Calculations on C16H24Mn3N22O10 [P-1] with HSE06 yield a calculated least direct gap of 2.55 eV. With HSE06, we obtain for Na2PbNpF8 [Pmmm] a calculated least direct gap of 3.25 eV. Calculations on KNaCmTaO5 [P4/nmm] with r2SCAN yield a calculated least direct gap of 3.00 eV. Calculations on Cd(SH)Cl [Pmn2_1] with HSE06 yield a calculated least direct gap of 3.03 eV and a calculated band gap with spin-orbit coupling of 2.91 eV. Calculations on Na2Mn3Br6Cl2 [R-3m] with r2SCAN+U+rVV10 yield a calculated least direct gap of 3.79 eV. Calculations on LiYPtSn [F-43m] with HSE06 yield a calculated least direct gap of 1.63 eV, a calculated band gap with spin-orbit coupling of 1.01 eV and a calculated least direct gap with spin-orbit coupling of 1.53 eV. With r2SCAN+rVV10, we obtain for Sr4BiAt5 [C2/m] a calculated least direct gap of 1.75 eV, a calculated band gap with spin-orbit coupling of 1.37 eV and a calculated least direct gap with spin-orbit coupling of 1.37 eV. With r2SCAN, we obtain for Ba3In2MoO9 [Immm] a calculated least direct gap of 2.07 eV. Calculations on KUBr6 [Cc] with HSE06 yield a calculated least direct gap of 2.93 eV. With r2SCAN, we obtain for Ca4SiP4 [P-43n] a calculated least direct gap of 1.51 eV. Calculations on BaV(BO3)2 [R-3] with r2SCAN+U yield a calculated least direct gap of 1.23 eV. Calculations on LiCeCl5 [C2/c] with HSE06 yield a calculated least direct gap of 2.92 eV, a calculated band gap with spin-orbit coupling of 2.76 eV and a calculated least direct gap with spin-orbit coupling of 2.76 eV. Calculations on C12H16CaCl2N4O4 [C2/c] with HSE06 yield a calculated least direct gap of 4.84 eV and a calculated band gap with spin-orbit coupling of 4.84 eV. With HSE06, we obtain for Cs3Y2PuTe6 [C2/m] a calculated least direct gap of 2.10 eV. With HSE06, we obtain for AgZn2AlO4 [I-42m] a calculated least direct gap of 2.43 eV and a calculated band gap with spin-orbit coupling of 1.88 eV. Calculations on CeEuCoH6 [F-43m] with HSE06 yield a calculated least direct gap of 0.77 eV. Calculations on Na2Cu2UTe4 [C2/m] with HSE06 yield a calculated least direct gap of 1.05 eV. Calculations on Fr2HgF6 [Fm-3m] with HSE06 yield a calculated least direct gap of 2.63 eV and a calculated band gap with spin-orbit coupling of 2.54 eV. Calculations on C18H16F4N2 [P-1] with r2SCAN+rVV10 yield a calculated least direct gap of 3.32 eV. With HSE06, we obtain for BaPdO2 [Cmcm] a calculated least direct gap of 3.75 eV and a calculated band gap with spin-orbit coupling of 3.39 eV. With r2SCAN, we obtain for BaPb2AtF5 [P4/nmm] a calculated least direct gap of 3.20 eV, a calculated band gap with spin-orbit coupling of 2.11 eV and a calculated least direct gap with spin-orbit coupling of 2.12 eV. With HSE06, we obtain for K2Sb2TeS3 [P1] a calculated least direct gap of 1.83 eV, a calculated band gap with spin-orbit coupling of 1.61 eV and a calculated least direct gap with spin-orbit coupling of 1.71 eV. Calculations on K3Al(PO4)2 [C2/m] with HSE06 yield a calculated least direct gap of 7.25 eV and a calculated band gap with spin-orbit coupling of 7.03 eV. Calculations on LiNbBr6 [R-3] with r2SCAN+rVV10 yield a calculated least direct gap of 1.58 eV.